Calculated properties

At the hybrid DFT (HSE06) level, a Cu_Cd center in cadmium indate in I41/amd, tetragonal (sublattice concentration 1/4) (remark: doubtful: it includes the strain energy of another functional's geometry) shows a substitutional energy of 1.9 eV.
At the PBEsol+D3 level, a Ge_Sn center in CaMgSn in P4/nmm, tetragonal (sublattice concentration 1/8) (remark: doubtful: it includes the strain energy of another functional's geometry) shows a substitutional energy of 0.1 eV.
According to PBEsol+D3, a P_S center in BaAl2S2Se2 in Cccm, orthorhombic (sublattice concentration 1/8) (remark: doubtful: it includes the strain energy of another functional's geometry) has a substitutional energy of 3.1 eV.
According to vdW-DF2, a Hf_Zr center in Sc3Zr in P-6m2, hexagonal (sublattice concentration 1/9) (remark: doubtful: it includes the strain energy of another functional's geometry) has a substitutional energy of 0.0 eV.
At the DFT (r2SCAN) level, a Ga_Sn center in ZrSnSe4 in I-4, tetragonal (sublattice concentration 1/5) shows a substitutional energy of 0.6 eV.
At the PET-OMat-S (machine-learned potential) level, a Cl_Se center in NpOSe in P4/nmm, tetragonal (sublattice concentration 1/8) shows a substitutional energy of -1.2 eV.
At the AM05 level, an Ag_Au center in KAuC2 in P4/mmm, tetragonal (sublattice concentration 1/8) (remark: doubtful: it includes the strain energy of another functional's geometry) shows a substitutional energy of 0.7 eV.
At the SCAN+rVV10 level, a Hf_Li center in α-lithium oxide (sublattice concentration 1/32) (remark: doubtful: it includes the strain energy of another functional's geometry) shows a substitutional energy of 6.8 eV.
According to DFT (LDA), a Zr_V center in NaCaVO4 in Cmcm, orthorhombic (sublattice concentration 1/4) (remark: doubtful: it includes the strain energy of another functional's geometry) has a substitutional energy of 1.8 eV.
At the hybrid DFT (HSE06) level, an Al_Zn center in BaMgZn2Ga2 in P-3m1, trigonal (sublattice concentration 1/18) shows a substitutional energy of 0.0 eV.
According to BEEF-vdW, a Mo_V center in SrAgVO4 in P21/m, monoclinic (sublattice concentration 1/4) (remark: doubtful: it includes the strain energy of another functional's geometry) has a substitutional energy of 2.4 eV.
At the DFT (r2SCAN) level, a Mn_Ti center (site 1 of 2) in SrTi4O8 in R-3m, rhombohedral (sublattice concentration 1/8) (remark: doubtful: the cells may be in different spin or electronic states, so their differences needn't come from the stated change) shows a substitutional energy of 2.0 eV.